SrLaCuTe3 (Pnma) | r2SCAN+SOC | valence-band spin-splitting energy: 0.00 meV | valence-band spin-splitting coefficient α: 0.00 eV Å | conduction band spin-splitting energy: 0.00 meV | spin-splitting parameter α of the conduction band: 0.00 eV Å
BaSnSi2O6 (Cmcm, #63) | r2SCAN+SOC | valence-band spin-splitting energy: 0.00 meV | valence-band spin-splitting coefficient α: 0.00 eV Å | conduction band spin-splitting energy: 0.00 meV | spin-splitting parameter α of the conduction band: 0.00 eV Å